First-principles data

According to PBE+D3(BJ), Mo4S3Te5 (Pm) has a lattice parameter a of 6.081 Å, a b of 3.337 Å, a c-axis length of 12.80 Å, a crystallographic density Dx of 7.148 g cm⁻³, an average nearest-neighbor distance ⟨dNN⟩ of 2.559 Å and a lattice parameter β (conventional cell) of 91.92 deg.